HISS predicts that interstitial hydrogen near the 4H-SiC(1-100)/SiO<sub>2</sub> interface (0.1 Å into the 4H-SiC from interface 1, bonded to 1 O at charge +1, bonded to 1 O at charge -1) (remark: one site in one model; shallow levels aren't counted; the H stays a proton, with its electrons on the stack's own atoms; its depth differs with its charge) has a stable charge with the Fermi level at the VBM of 4H-SiC of 1 e and a stable charge with the Fermi level at the CBM of 4H-SiC of -1 e.